DFT results

crystal, symmetry, method, bulk modulus [GPa]
Ni4Fe, "Immm, #71", MEAM (force field), 181
Ru4CuAg3, R-3m, PET-OMAD-S (machine-learned potential), 209
Ga5As4Sb, "R3m, #160", PET-MAD-S 1.6+D3(BJ) (machine-learned potential), 62
In4SbAsP2, "P-42m, #111", DFT-LDA, 60